Computed values

PBEsol+DMFT at 600 K with a fixed double counting gives Co3Ni (Fm-3m) (double counting: fixed, kelvin: 600) a relative DMFT spectral weight of the magnetic ions at the poorer gap edge (taken as 0 for no gap or a gap set by a wide band) of 0.0 % and a DMFT lasting moment m averaged over the Co sites of 1.2 μB.